Calculated properties

Mn on the Al site at the coincidence interface between Al3Sc(111) and N-terminated TaN(0001) in the WC structure, areal solute density 1/0.87 nm⁻², commensurate 1:4 surface cells, θ = 0°, ε(TaN) = -1.6%, -1.6%
functional: PBEsol
remark: not checked against measurements; an idealized interface, with no sites tried inside the TaN
segregation energy at the most stable site, relative to a substitutional site in bulk Al3Sc (negative = favorable segregation): -0.11 eV

Ru on a Sc site at the Σ3 (112)[1-10] symmetric tilt grain boundary of L1_2-ordered Al3Sc, solute swapped for a Sc atom 1.5 Å from the plane of the boundary, one per 1.64 nm² of boundary area
functional: r2SCAN
remark: not checked against measurements
E_seg vs. substitutional solute in bulk Al3Sc (E_seg < 0: segregation favored): -0.71 eV

Co substituted at Al sites of the Al3Sc(111)/graphene bilayer coincidence interface, solute on the most compressed Al site, 0.87 nm² per solute atom, 3:16 surface-cell match, 30° rotation, graphene strain 1.8% and 1.8%
functional: r²SCAN+rVV10
remark: not checked against measurements; an idealized interface, with no sites tried inside the graphene
E_seg vs. substitutional solute in bulk Al3Sc (E_seg < 0: segregation favored): 0.38 eV

Mn substituting for Sc at the coincidence interface of Al3Sc(111) with Ti(0001), one solute atom per 0.87 nm², matched at 1:4 surface cells, rotated by 0°, Ti strained by -1.6% and -1.6%
functional: r2SCAN
remark: not checked against measurements; an idealized interface, with no sites tried inside the Ti
segregation energy at the most stable site, relative to a substitutional site in bulk Al3Sc (negative = favorable segregation): -0.91 eV

Ru substituting for Sc at the coincidence interface of Al3Sc(111) with Ru(0001), one solute atom per 0.87 nm², matched at 3:13 surface cells, rotated by 16.1°, Ru strained by 2.7% and 2.7%
functional: r2SCAN
remark: not checked against measurements; an idealized interface, with no sites tried inside the Ru
segregation energy at the most stable site, relative to a substitutional site in bulk Al3Sc (negative = favorable segregation): -1.37 eV

titanium substituting for scandium at the coincidence interface of Al3Sc(111) with N-terminated wurtzite-type AlN(000-1), solute at the most compressed of the Sc sites, 1.16 nm² of interface per solute, matching 4:13 surface unit cells, rotated 13.9°, AlN at 3.2% and 3.2% strain
functional: r2SCAN
remark: not checked against measurements; an idealized interface, with no sites tried inside the AlN
E_seg vs. substitutional solute in bulk Al3Sc (E_seg < 0: segregation favored): 0.06 eV

Ru-for-Sc substitution at the CSL interface of Al3Sc(111) and Ti-terminated TiN(111), areal solute density 1/0.87 nm⁻², commensurate 1:4 surface cells, θ = 0°, ε(TiN) = -3.4%, -3.4%
functional: RPBE
remark: not checked against measurements; an idealized interface, with no sites tried inside the TiN
segregation energy at the most stable site, relative to a substitutional site in bulk Al3Sc (negative = favorable segregation): -1.17 eV